monoclinic Tl$_2$In$_2$Se$_3$ (011) (P2$_1$/c)
functional: r²SCAN+rVV10
surface energy: 0.5 J/m2

orthorhombic Sr$_2$Ag$_2$BiAs (111) (Pmmn)
functional: r²SCAN+rVV10
surface energy: 0.8 J/m2

trigonal ZrSn$_2$O$_6$ (10$\bar{1}$1) (P$\bar{3}$1m)
functional: r²SCAN
surface energy: 1.2 J/m2

cubic Pd$_3$TiS$_4$ (310) (Pm$\bar{3}$n)
functional: PBEsol
surface energy: 0.1 J/m2

HgReCl6 (R3), (01-15) surface
functional: r²SCAN+rVV10
remark: may be polar
surface energy: 0.3 J/m2

TlInO2(OH)2 (Pm), (011) surface
functional: r²SCAN+rVV10
surface energy: 1.1 J/m2

monoclinic Zn$_4$CoMnGe$_3$Te$_9$ (40$\bar{1}$) (Cm)
functional: r²SCAN
remark: may be polar
surface energy: 0.4 J/m2

tetragonal Cs$_2$BaSnTe$_4$ (110) (I$\bar{4}$2m)
functional: r²SCAN+rVV10
surface energy: 0.3 J/m2